Simulation summary

Formula	System	Functional	Remark	Result
cyclo[CH(SiH2)CHCHCHCH] adsorbed on Ni/Si-terminated NiSi(111)	-	RPBE//rev-vdW-DF2	the same calculation in rev-vdW-DF2 missed its lab check	formation energy w.r.t. SiH4(g) + CH4(g) + H2(g) 6.03 eV
amorphous In-Ga-Zn oxide (In:Ga:Zn = 1:4:1)	Ga atom (bonded to 4 O; 3.21 Å from the defect) at interstitial H (charge +1; as a hydroxyl; nearest metals Ga at 2.5 Å, In at 2.7 Å, Ga at 2.8 Å, In at 3.1 Å and Ga at 3.2 Å)	LAK on r2SCAN geometries	such values missed their lab check; a learned potential made the glass; the sign means little, as η is near 1	⁷¹Ga quadrupole coupling constant (C_Q) -14.2 MHz
[SiF2(OH)3]- (solvent: water)	trigonal bipyramidal, S = 0	ωB97M-V/SMD//B3LYP-D4 with no outer waters	-	highest occupied orbital eigenvalue εH -10.849 eV; LUMO energy (may be a diffuse state) 0.795 eV; continuum solvation free energy ΔG_solv -275.7 kJ mol⁻¹; molecular dipole moment referenced to the center of mass 5.21 D
polar orthorhombic (Pca21) ZrO2 with Y on 6.25% of the cation sites, Sc on 6.25% of the cation sites and compensating vacancies on 3.12% of the O sites	stress-free, one quasi-random Zr28Y2Sc2O62 cell, uniform polarization reversal with the polar and spacer layers swapping roles	HSE06 on r2SCAN+rVV10 geometries	a more distorted form of the stress-free polar phase is lower	calculated energy band gap (at the transition state) 5.31 eV